Q: What does DD-RSH-CAM with spin-orbit coupling give for monoclinic Br4 Cs1 Nb1 S1 (space group C2, No. 5)?
A: The computed DD-RSH-CAM minimum direct gap minus fundamental gap is 0.16 eV.